ThNI [P4/nmm], sheet, 2 layers / HSE06+D3(BJ) / electron affinity 2.76 eV
cubic intermetallic Mn2FeGa [F-43m, No. 216] / MACE-MPA-0 (machine-learned potential) / bulk modulus 147 GPa
tetragonal Tl2SeCl2Br4 [I4/m, No. 87], (101) surface plane, d_slab = 11.6 Å / MACE-MPA-0 (machine-learned potential) / surface energy 0.03 J/m²
intermetallic ZrNi2Ga, thin (110)-oriented layer, ~8 Å thick, outermost Ga replaced by Al / HSE03 / work function 3.84 eV
CaRhBi [Pnma], (100) surface, 10.9 Å film / r²SCAN+SOC (remark: doubtful: it includes the strain energy of another functional's geometry) / surface energy 0.78 J/m²
monoclinic Ba6S5Te [C2/m, No. 12], neutral Ba vacancy (site 2 of 2), supercell of 36 atoms / hybrid DFT (HSE06) / theoretical widest gap near the Fermi level 2.349 eV / theoretical gap between filled and empty levels 0.018 eV / net spin moment of the cell 2 μB / largest spin moment on one atom 0.643 μB
orthorhombic intermetallic Sr4Ag [Fdd2, No. 43], (010) surface plane, d_slab = 3.8 Å / DFT-PBEsol / mean distance to the nearest neighbour 3.035 Å / distance between the film's outermost nuclei 2.123 Å / shortest distance between two atoms 3.034 Å
cubic lanthanum zirconium oxide La3ZrO [Pm-3m, No. 221] / DFT (r2SCAN) / density of states within about 0.4 eV of the Fermi level 0.968 states/eV per atom
PdGeTe [P213], neutral Pd vacancy, 24-atom cell / hybrid DFT (HSE06) / density of states within about 0.4 eV of the Fermi level 0.273 states/eV per atom
zircon LuVO4, Br substituting for O, 1 in every 24 substituted / DFT-PBEsol / net spin moment of the cell 1 μB / largest spin moment on one atom 0.650 μB
YAu8Al2 [C2/m], (110) surface, 8.1 Å film / SG4 (remark: doubtful: it includes the strain energy of another functional's geometry) / surface energy 1.21 J/m²
monoclinic AgBi2S3F [P21/m, No. 11] / GAM (remark: doubtful: it includes the strain energy of another functional's geometry) / energy of formation -0.60 eV per atom
tetragonal intermetallic SrPd2GaSn [P4/nmm, No. 129] / DFT-PBEsol / energy of formation -0.72 eV per atom
triclinic Rb2As2SSe3 [P1, No. 1], Ge substituting for As (site 1 of 2), 1 in every 8 substituted / hybrid DFT (HSE06) / lattice constant a 6.774 Å / lattice constant b 6.855 Å / lattice constant c 7.035 Å / mean distance from the doped site to its 4 nearest neighbours 2.495 Å / change in volume per atom 0.848 %
cubic intermetallic MnCo2Zn [Fm-3m, No. 225] / hybrid DFT (HSE06) / net moment 1.70 μB per atom
tetragonal intermetallic MgZnGa6 [P4/mmm, No. 123], neutral interstitial H atom, 32-atom cell, μ_i = μ_i(pure element) / AM05 (remark: doubtful: it includes the strain energy of another functional's geometry) / defect formation energy 0.61 eV
RuCuZn2 [C2/m] / DFT (r2SCAN) / density of states within about 0.4 eV of the Fermi level 0.529 states/eV per atom
kotulskite (PdTe), (11-20) surface plane, d_slab = 8.3 Å / r²SCAN+rVV10 / work function 4.89 eV
Cs5AuAs2 [R-3m], Zn substituting for Au, 1 in 4 / DFT (r2SCAN) (remark: doubtful) / substitution energy 1.13 eV
trigonal scandium hafnium boride ScHf2B6 [P-31m, No. 162], W substituting for Hf, 1 in every 12 substituted / DFT-PBEsol / substitution energy 1.38 eV
monoclinic intermetallic Rh2CuAl8 [C2/m, No. 12] / PET-MAD-S 1.6 (machine-learned potential) / volume 15.0 Å³ per atom
orthorhombic Cd3Zn2Se2Te3 [Imm2, No. 44], (100) surface plane, d_slab = 4.3 Å / DFT-PBEsol / electron affinity 3.58 eV
monoclinic intermetallic Ti4Ta4W3 [C2/m, No. 12], (110) surface plane, d_slab = 8.9 Å / DFT-PBEsol / surface energy 2.72 J/m²
trigonal intermetallic IrSn [P-3m1, No. 164], Lu substituting for Ir, 1 in every 18 substituted / hybrid DFT (HSE06) / density of states within about 0.4 eV of the Fermi level 0.326 states/eV per atom